- Mo3Al2C [P4132], (001) surface, 5.1 Å film: r2SCAN+SOC WF 4.2 eV
- Y2V2O7 [C2/m, #12], (110)-oriented surface, thickness t = 10.7 Å: HISS EA 2.2 eV
- CrS2 [R3m], sheet, 2 layers: DFT-LDA (remark: doubtful) ionization energy 5.8 eV
- MgCdS2 [Pmmn, #59], (010)-oriented surface, thickness t = 7.9 Å: r2SCAN meta-GGA EA 3.8 eV
- BaNiGe2 [R-3m, #166]: MACE-MPA-0 (machine-learned potential) enthalpy of formation -0.5 eV per atom
- LiYPo2 [R-3m, #166]: r2SCAN meta-GGA calculated min. direct gap 2.172 eV
- CrHfCN [P4/mmm, #123], hafnium-site lead, 1 out of 8: r2SCAN meta-GGA substitution energy E_sub 8.3 eV
- cubic Sc2O3, oxygen-site bromine, 1 out of 24: DFT (PBEsol) cell spin magnetic moment 1 μ_B, largest local spin magnetic moment μ_spin 0.141 μ_B